| formula | space group | system | observed | theory | remark | static ε$_{r}$ |
|---|---|---|---|---|---|---|
| MgCdSSe | P3m1 | at 1 GPa | - | r2SCAN meta-GGA | - | 8 |
| tetragonal AgF$_{4}$Sc | P4/mmm, tetragonal | - | - | DFT (PBEsol) | - | 15 |
| YAlF6 | Fm-3m | -1.5% biaxial strain in the (001) plane | - | BLYP | - | 5 |
| orthorhombic Br$_{4}$FrRb$_{3}$ | Cmmm, orthorhombic | - | - | DFT (PBEsol) | - | 6 |
| Na2MgGeTe4 | I-4 | - | - | DFT (PBEsol) | doubtful | 14 |
| tetragonal scheelite BiO$_{4}$V | - | (001)-plane biaxial strain: +1% | unstrained BiO4V (monoclinic scheelite): static permittivity 68 (ceramic, at microwave frequency) | DFT (PBEsol) | - | 60 |
| monoclinic O$_{7}$Sc$_{2}$SnTi | Cm, monoclinic | - | - | r2SCAN meta-GGA | - | 12 |
| cubic H$_{6}$MgNaRh | F$\bar{4}$3m, cubic | - | - | AM05 | - | 15 |
| monoclinic Br$_{4}$CdCl$_{2}$IrRb | C2, monoclinic | - | - | r2SCAN meta-GGA | - | 6 |
| wurtzite GaP | P6$_{3}$mc, hexagonal | (10$\bar{1}$0)-plane biaxial strain: -1.5% | unstrained GaP (cubic, F-43m): static permittivity 11 | r2SCAN meta-GGA | - | 11 |
| Mg5S4Te | I-4m2 | - | - | r2SCAN meta-GGA | - | 7 |
| cubic double perovskite AlNbO$_{6}$Sr$_{2}$ | - | uniaxial strain ε = -0.8% along [110] | unstrained AlNbO6Sr2 (Fm-3m): static permittivity 25 (ceramic, microwave frequency) | DFT (PBEsol) | - | 28 |